First-principles data

At the DFT-r2SCAN level, Rb4B4Se5S7 [P1, #1] shows an E_f of -0.79 eV/atom. At the DFT-PBE level, MgIn2Sn [Cmmm, #65] shows an E_f of -0.04 eV/atom. According to DFT-PBE, SiAs2O7 [P21/c, #14] (remark: doubtful: it includes the strain energy of another functional's geometry) has an E_f of -1.37 eV/atom. According to DFT-PBE, Ta2NbN3 [Ima2] (remark: doubtful: it includes the strain energy of another functional's geometry) has an E_f of -1.27 eV/atom. According to MACE-MPA-0 (machine-learned potential), a sheet of 3R-NbS2 [R3m] (1 layer) (remark: doubtful: it includes the strain energy of another functional's geometry) has an E_f of -1.02 eV/atom. According to LAK, wurtzite InSb (remark: doubtful: it includes the strain energy of another functional's geometry) has an E_f of -0.32 eV/atom. As measured, InSb (zincblende, F-43m) has a formation enthalpy of -30.5 kJ/mol (300 K). At the SCAN level, GeSi9 [Cm] (remark: doubtful: it includes the strain energy of another functional's geometry) shows an E_f of 0.01 eV/atom. At the DFT (LDA) level, Co4Cu [Immm, #71] shows an E_f of 0.08 eV/atom. According to PET-OMat-S (machine-learned potential), FeSi-type CrSi has an E_f of -0.29 eV/atom. In the lab, it shows a formation enthalpy of -53.3 kJ/mol (298 K, Knudsen effusion mass spectrometry). According to MACE-MPA-0 (machine-learned potential), BaSrAlGa7 [Cm, #8] has an E_f of -0.43 eV/atom. At the r2SCAN+rVV10 level, GeSb2SeTe3 [R3m] (remark: doubtful: it includes the strain energy of another functional's geometry) shows an E_f of -0.10 eV/atom. At the r2SCAN+rVV10 level, ordered Si0.125Ge0.875 [P-43m, #215] (remark: doubtful: it includes the strain energy of another functional's geometry) shows an E_f of 0.02 eV/atom. At the SevenNet-0 (machine-learned potential) level, tetragonal SiS2 [I-42d] shows an E_f of -0.64 eV/atom. Measurements on SiS2 (Ibam) find a formation enthalpy of -250.6 kJ/mol, or -0.8658 eV/atom (298 K). At the DFT-PBE level, ordered Hf0.25Zr0.75C [Pm-3m, #221] (remark: doubtful: it includes the strain energy of another functional's geometry) shows an E_f of -0.95 eV/atom. At the optB88-vdW level, a sheet of ZnSiS3 [R3m, #160] (1 layer) shows an E_f of -0.56 eV/atom. At the SevenNet-0 (machine-learned potential) level, HfTiSi4 [P2/c] shows an E_f of -0.57 eV/atom.